| Crystal | Symmetry | System | Theory | Remark | Result |
|---|---|---|---|---|---|
| Mn<sub>2</sub>InTaO<sub>6</sub> | R3, rhombohedral | - | hybrid DFT (HSE06) | - | computed widest gap near the Fermi level 3.642 eV; computed gap between filled and empty levels 3.642 eV; largest spin moment on one atom 4.374 μB |
| Ag<sub>2</sub>HgSnSe<sub>4</sub> | Pmn2<sub>1</sub>, orthorhombic | Sb at the Ag position (Sb<sub>Ag</sub>), 1 of 8 replaced | DFT (r2SCAN) | - | lattice constant a 8.454 Å; lattice constant b 7.416 Å; lattice constant c 7.246 Å; mean distance from the doped site to its 4 nearest neighbours 2.765 Å; change in volume per atom 0.698 % |
| Ru6Pt | C2/m | (100) surface, 4.4 Å film | hybrid DFT (HSE06) | doubtful: it includes the strain energy of another functional's geometry | surface energy 2.81 J/m2 |
| CoPd<sub>2</sub>Al<sub>3</sub> | P4/mmm, tetragonal | (101) face, 11.1 Å slab | hybrid DFT (HSE06) | doubtful | work function 4.40 eV |
| scheelite EuVO<sub>4</sub> | - | (001) face, 11.3 Å slab | DFT (PBEsol) | - | largest spin moment on one atom 6.085 μB |
| CsCdZn<sub>3</sub>As<sub>3</sub> | Pmm2, orthorhombic | neutral vacancy on the Zn sublattice (V<sub>Zn</sub>) (site 3 of 3), simulation box of 32 atoms | hybrid DFT (HSE06) | - | computed widest gap near the Fermi level 0.693 eV; computed gap between filled and empty levels 0.000 eV |
| Mg<sub>3</sub>La<sub>3</sub>Ir<sub>2</sub>Au | P31m, trigonal | neutral vacancy on the La sublattice (V<sub>La</sub>), 27-atom simulation cell, with respect to the elemental phases | DFT (PBEsol) | - | formation energy 3.07 eV |
| Al5P3As2 | Cm | S substituting for P (site 2 of 3), 1 in 15 | DFT (PBEsol) | - | computed widest gap near the Fermi level 1.341 eV; computed gap between filled and empty levels 0.000 eV |
| V<sub>2</sub>Rh<sub>3</sub> | Immm, orthorhombic | - | DFT (r2SCAN) | - | lattice constant a 2.729 Å; lattice constant b 3.555 Å; lattice constant c 13.95 Å; density 10.07 g/cm³; mean distance to the nearest neighbour 2.579 Å; shortest distance between two atoms 2.553 Å |
| RuPtNi<sub>2</sub>Al<sub>4</sub> | P4mm, tetragonal | - | optB86b-vdW | - | computed band gap 0.00 eV |
| NaTl3Cu4Te2O12 | C2/m | Ag substituting for Cu, 1 in 8 | PET-OMat-S (machine-learned potential) | not the ground state | substitution energy 1.17 eV |
| Ba<sub>5</sub>V<sub>5</sub>O<sub>14</sub> | P-3m1, trigonal | Cr at the vanadium position (Cr<sub>V</sub>) (site 2 of 3), 1 of 5 replaced | PBEsol+U | - | density of states within about 0.4 eV of the Fermi level 0.254 states/eV per atom; spin polarisation near the Fermi level 99.61 %; net spin moment of the cell 8.004 μB; largest spin moment on one atom 3.004 μB |
| Te2SeO7 | Pmn21 | sheet, 2 layers | rVV10 | - | electron affinity 5.49 eV |
| ordered CdS<sub>0.75</sub>Te<sub>0.25</sub> | Pm, monoclinic | In at the Cd position (In<sub>Cd</sub>) (site 2 of 4), 1 of 16 replaced | DFT (r2SCAN) | - | substitution energy 0.95 eV |
| Al6AsN5 | P31m | - | DFT (r2SCAN) | doubtful | hole mass (harmonic mean over directions) 1.710 m_e |
| SrNbO<sub>3</sub> | R-3c, rhombohedral | neutral vacancy on the O sublattice (V<sub>O</sub>), simulation box of 40 atoms | hybrid DFT (HSE06) | - | density of states within about 0.4 eV of the Fermi level 0.253 states/eV per atom |
| ordered Si<sub>0.5</sub>Ge<sub>0.5</sub>O<sub>2</sub> | Cmmm, orthorhombic | (010) face, 12.3 Å slab | PBEsol+D3 | doubtful: it includes the strain energy of another functional's geometry | surface energy 1.43 J/m2 |
| InGa7N8 | Pm | O substituting for N (site 7 of 8), 1 in 16 | PBEsol+D3(BJ) | doubtful: it includes the strain energy of another functional's geometry | substitution energy -0.51 eV |
| Ta<sub>3</sub>As | P1, triclinic | - | hybrid DFT (HSE06) | - | density of states within about 0.4 eV of the Fermi level 0.422 states/eV per atom |
| In2GaAl3P6 | Pm | neutral Al vacancy (site 1 of 3), 24-atom cell | PBEsol+SOC | doubtful: the moment doesn't fit the electron count, so bands are partly filled on this k-mesh | net spin moment of the cell 0.604 μB; largest spin moment on one atom 0.182 μB; largest orbital moment on one atom, in size 0.001 μB |
| AgNiO<sub>2</sub> | C2/m, monoclinic | (100) face, 5.2 Å slab | r²SCAN+rVV10 | doubtful: it includes the strain energy of another functional's geometry | surface energy 0.32 J/m2 |
| Y2Cu2Ga | Immm | (100) surface, 6.2 Å film | DFT (r2SCAN) | - | work function 3.55 eV |
| tetragonal BaWO<sub>4</sub> | - | Ag at the W position (Ag<sub>W</sub>), 1 of 4 replaced | DFT (r2SCAN) | - | net spin moment of the cell 3 μB; largest spin moment on one atom 0.754 μB |
| Y2Au2SiGe | Cm | - | hybrid DFT (HSE06) | - | volume 20.5 Å³/atom |